Calculated properties

Crystal  Symmetry  System  Method  Remark  Result
HfPd2Pt  I4/mmm  -  MACE-MPA-0 (machine-learned potential)  -  Voigt–Reuss–Hill shear modulus 64.44 GPa; E_VRH 172.9 GPa; elastic stiffness c11 226.0 GPa; elastic stiffness c12 176.5 GPa; elastic stiffness c13 143.2 GPa; elastic stiffness c33 256.9 GPa
Nb4CN2  I-4m2  -  rev-vdW-DF2  -  atomic volume 12.3 Å³/atom
Pd3Zn  P-6m2  -  optB88-vdW  -  atomic volume 15.0 Å³/atom
Al4NiPt  P2/m  -  HSE06  -  atomic volume 14.1 Å³/atom
Mo2NbSi4Ti  Pm  -  PBEsol  -  atomic volume 14.4 Å³/atom
AgCoIrNi  Pmm2  under uniaxial strain of -1% in the [010] direction  MS-PBEl  -  density of states within about 0.2 eV of the Fermi energy 0.884 states/eV per atom; average vF 3.090 10⁵ m/s; spin polarization near the Fermi level -39.50 %; largest local spin magnetic moment μ_spin 2.065 μ_B; elastic strain energy 1.169 meV atom⁻¹; uniaxial stress σ (positive in tension) -2.440 GPa
H2KNa  R3m  -  MACE-MPA-0+D3(BJ) (machine-learned potential)  -  lowest optical phonon frequency at Γ (imaginary shown as negative) 68.25 1/cm
CN2Si  Pmn2_1  +2% (001) biaxial strain  DD-r2SCANH  -  calculated VBM–CBM gap 3.42 eV
Sb3AsN4O4  P1  -  r²SCAN  -  mean As–neighbor distance (4 nearest neighbors) 1.749 Å
BeSSeTeZn2  C2  -  WC  -  electron band mass 0.15 m0
Cd2HgS4Zn  P3m1  -  MACE-MPA-0 (machine-learned potential)  -  heat of formation -0.54 eV/atom
Ca6ZrSe8  Fm-3m  +2.4% biaxial strain in the (111) plane, other dimensions held  HISS  -  calculated smallest valence-to-conduction band gap at the same k-point 2.963 eV
S4SnZr  P3m1  1:1 superlattice  r2SCAN+D3(BJ)  -  crystallographic density Dx 4.075 g/cm³; average nearest-neighbor distance 2.566 Å; lattice parameter along the a axis 3.665 Å; unit-cell edge length c 11.85 Å; mean Sn–neighbor distance (6 nearest neighbors) 2.570 Å; mean Zr–neighbor distance (6 nearest neighbors) 2.561 Å
BeTe2Zn  Pmc2_1  -  r²SCAN  -  calculated VBM–CBM gap 2.04 eV
CCoPdY2  P4/mmm  -  HSE06  without LO-TO splitting  highest optical phonon frequency at Γ 809 1/cm
CaF4Hg  P4/mmm  -  PET-MAD-S 1.6 (machine-learned potential)  -  energy relative to the composition-weighted average of CaF2 and HgF2 in their Fm-3m forms -5.321 meV atom⁻¹
Cl2INa  C2/c  biaxially strained by +2% in the (001) plane, cell otherwise fixed  HSE06  -  average nearest-neighbor distance 2.621 Å; smallest first-neighbour distance of sodium 2.787 Å; maximum first-shell Na–neighbour separation r_max 3.087 Å
Sr2AlIn3  Cm  -  BLYP  -  calculated VBM–CBM gap 0.00 eV
orthorhombic tridymite (silicon(IV) oxide)  C222_1  under uniaxial strain of -1% in the [001] direction  LDA  -  elastic strain energy 0.394 meV atom⁻¹; uniaxial stress σ (positive in tension) -0.413 GPa
O4TeZn  P2/c  -  EV93  doubtful  directional harmonic mean hole mass ⟨1/mh*⟩⁻¹ 1.753 m0
CsCuSe  Cmcm  +2.4% uniaxial strain along [100]  PBE0+SOC  without LO-TO splitting  highest optical phonon frequency at Γ 327 1/cm
C3GeSi6Sn2  Fmm2  -  r²SCAN  -  mean Ge–neighbor distance (2 nearest neighbors) 2.028 Å
BIrMgNi2  P4/mmm  in the IrNi2InB lattice  vdW-DF-C09  -  density of states within about 0.2 eV of the Fermi energy 0.265 states/eV per atom; largest local spin magnetic moment μ_spin 0.000 μ_B
N6NbTi2Zr3  P3m1  -  HSE06  -  calculated VBM–CBM gap 0.00 eV
Al8YZr3  P3m1  -  PBEsol  -  density of states within about 0.4 eV of the Fermi energy 0.427 states/eV per atom; Voigt–Reuss–Hill shear modulus 86.38 GPa; E_VRH 205.0 GPa; elastic stiffness c11 234.3 GPa; elastic stiffness c12 47.57 GPa; elastic stiffness c13 54.22 GPa
InSi  Cmcm  -  LAK  -  density of states within about 0.2 eV of the Fermi energy 0.394 states/eV per atom
HfNbN2  P-6m2  3 + 3 superlattice  r2SCAN+SOC  -  density of states within about 0.4 eV of the Fermi energy 0.289 states/eV per atom
CaSb4Sr  P-1  biaxially strained by +1% in the (001) plane, cell otherwise fixed  PBEsol  without LO-TO splitting  highest optical phonon frequency at Γ 169 1/cm
Ag3Zr  P6_3/mmc  -  r²SCAN  -  atomic volume 18.6 Å³/atom
MgZn3Se4  R3m  -  SCAN  -  calculated VBM–CBM gap 1.88 eV
Mg3O4Zn  Imm2  -  DSH  -  calculated smallest valence-to-conduction band gap at the same k-point 6.139 eV
Al3As3InN  Pm  -  PBEsol  -  atomic volume 20.1 Å³/atom